Calculated properties

r²SCAN gives the Vac(O)–Li(Zn) center in InGaZnO4 (P2/m, monoclinic) (with its cations ordered, on the O site with 3 In + 1 Zn neighbours at a mean 2.12 Å, net spin 0 μB at charge +1 and 1 μB at charge 0, in a metastable form at charge +1) (remark: one charge is never the lowest (negative U); one charge would lose its carrier to a band) a mass-weighted displacement ΔQ between the charge states (+1/0) of 3.68 amu^½ Å and a largest displacement of an atom between the charge states (+1/0) of 0.17 Å.
HISS gives O on N's site in beta-Si3N4 (P63/m) (on the N site with 3 Si neighbours at a mean 1.73 Å, net spin 1 μB at charge 0 and 0 μB at charge -1) (remark: one charge is never the lowest (negative U)) a mass-weighted displacement ΔQ between the charge states (0/-1) of 1.98 amu^½ Å and a largest displacement of an atom between the charge states (0/-1) of 0.34 Å.
DD-r2SCAN predicts that C(O) in monoclinic HfO2 (on the O site with 4 Hf neighbours at a mean 2.20 Å, net spin 0 μB at charge 0 and 1 μB at charge -1) (remark: one charge is never the lowest (negative U)) has a mass-weighted displacement ΔQ between the charge states (0/-1) of 6.73 amu^½ Å and a largest displacement of an atom between the charge states (0/-1) of 0.70 Å.
r²SCAN gives N(O) in monoclinic Ga2O3 (on the O site with 4 Ga neighbours at a mean 2.01 Å, net spin 1 μB at charge 0 and 0 μB at charge -1, in a metastable form at charge 0) a mass-weighted displacement ΔQ between the charge states (0/-1) of 2.77 amu^½ Å and a largest displacement of an atom between the charge states (0/-1) of 0.20 Å.
HISS gives Fe(In) in bixbyite In2O3 (Ia-3, cubic) (on the In site with 6 O neighbours at a mean 2.19 Å, net spin 4 μB at charge +1 and 5 μB at charge 0) a mass-weighted displacement ΔQ between the charge states (+1/0) of 2.30 amu^½ Å and a largest displacement of an atom between the charge states (+1/0) of 0.15 Å.
HSE06 gives Mg(Si) in α-quartz SiO2 (P3221, trigonal) (net spin 1 μB at charge -1 and 0 μB at charge -2) a mass-weighted displacement ΔQ between the charge states (-1/-2) of 2.56 amu^½ Å and a largest displacement of an atom between the charge states (-1/-2) of 0.21 Å.
r²SCAN gives Cr(Ga) in GaN (net spin 2 μB at charge +1 and 3 μB at charge 0) a mass-weighted displacement ΔQ between the charge states (+1/0) of 1.29 amu^½ Å and a largest displacement of an atom between the charge states (+1/0) of 0.15 Å.
HSE06 gives interstitial H near the interface of amorphous HfO2 on amorphous In3GaZn2O8 (3.0 Å into the amorphous In3GaZn2O8 from interface 1, bonded to 1 O at charge +1, bonded to 1 Hf + 1 Zn at charge -1) (remark: one site in one model; one charge is only metastable; this method missed its lab check; includes rebonding) a mass-weighted displacement ΔQ between the charge states (+1/0) of 5.5 amu^½ Å.
HSE06 predicts that interstitial Ru in alpha-Al2O3 (R-3c) (net spin 1 μB at charge +3 and 0 μB at charge +2, in a metastable form at charge +3) has a mass-weighted displacement ΔQ between the charge states (+3/+2) of 0.97 amu^½ Å and a largest displacement of an atom between the charge states (+3/+2) of 0.08 Å.
HISS gives Cl on C's site in 4H-SiC (P63mc) (on the hexagonal site of C, net spin 1 μB at charge 0 and 0 μB at charge -1) a mass-weighted displacement ΔQ between the charge states (0/-1) of 1.04 amu^½ Å and a largest displacement of an atom between the charge states (0/-1) of 0.13 Å.
HSE06 gives H_i in the interfacial region of HfO2 on Si(001) (2.2 Å into the amorphous HfO2 from interface 1, the upper (001) face of Si against HfO2, bonded to 1 O at charge +1, bonded to 1 Hf + 1 Si at charge -1) (remark: one site in one model; one charge is only metastable; its depth differs with its charge; this method missed its lab check; includes rebonding) a mass-weighted displacement ΔQ between the charge states (+1/-1) of 9.7 amu^½ Å.
HSE06 predicts that the hydrogen interstitial (H_i) in the vicinity of the interface between HfO2/SiO2 and Si0.75Ge0.25(001) coherently strained to silicon (0.4 Å into the Si0.75Ge0.25 from interface 4, the lower (001) face of Si0.75Ge0.25 against SiO2, bonded to 2 Si at charge +1, bonded to 1 Si at charge -1) (remark: one site in one model; this method missed its lab check; includes rebonding) has a mass-weighted displacement ΔQ between the charge states (+1/-1) of 7.2 amu^½ Å.